Computed values

[mBEEF] CuRh5Fe2 in I4/mmm, no. 139: net moment = 0.03 μB/atom